Calculated properties

transition-state theory on r2SCAN+rVV10 (no better than guessing on published processes) gives the initial uptake of MoO2Cl2 after the inhibitor acetylacetone (enol) (100 Pa; a layer with a one-molecule gap in each cell wherever it stays) on bare Mo(110) against ZrO2(-111) (monoclinic, hydroxylated, 4.5 bridging OH per nm²) (precursor at 10 Pa) (remark: this method missed its lab check on sticking probabilities; first steps on ideal surfaces, not a film's selectivity; this approach missed its lab check on selectivity; uptake on Mo(110) may be too high; uptake on ZrO2 is rough) a log10 of the uptake rate on Mo(110) over that on ZrO2 (250 °C) of 0.0, a log10 of the uptake rate on Mo(110) over that on ZrO2 (400 °C) of 0.0 and a log10 of the uptake rate on Mo(110) over that on ZrO2 (550 °C) of 0.0.